r2SCAN run on La3Co3Au (P2_1/m) finished: La 5d partial density of states at the Fermi level per eV per La atom = 0.90, La 4f partial density of states at the Fermi level per eV per La atom = 0.091, Co 3d partial density of states at the Fermi level per eV per Co atom = 0.64, Au 5d partial density of states at the Fermi level per eV per Au atom = 0.047
r2SCAN run on BaMg3Al (P2_1/m) finished: Ba 5d partial density of states at the Fermi level per eV per Ba atom = 0.97, Al 3p partial density of states at the Fermi level per eV per Al atom = 0.69